Simulation summary

## a-SiO2 surface, OH coverage 4.1 nm⁻², reaction O-H* + O-Hf(C5H5)(NMe2)2* → (O)2Hf(C5H5)(NMe2)* + HNMe2 (later ligand exchange; following O-H* + HfCp(NMe2)3 → O-Hf(C5H5)(NMe2)2* + HNMe2; the grafted Hf is bonded to one O of the surface), 1.45 nm² surface cell
r²SCAN+rVV10 results
remark: one patch of a glass that a learned potential made
zero-point correction to the activation barrier: -0.10 eV
zero-point correction to the reaction energy (to the separated products): -0.02 eV

## H-covered Si0.5Ge0.5(100) surface (2×1, 1 H on each dimer atom), etch step (*Ge)(*Si)SiF2 + HF(g) → (*Ge)SiF3 + *SiH (HF breaking the Si-Si back bond; once the site has reacted with 1 HF), at the Si that starts bonded to F at 1.60, F at 1.61, Si at 2.35 and Ge at 2.39 Å, whose 2.35 Å bond breaks, 1.22 nm² cell
r²SCAN+rVV10 results
remark: one random arrangement of the alloy
zero-point correction to the activation barrier (from the adsorbed state): -0.14 eV
zero-point correction to the transition-state energy (relative to the separated reactants): -0.07 eV
zero-point correction to the adsorption energy before reaction: 0.06 eV
zero-point correction to the reaction energy (from the separated reactants to the product): 0.04 eV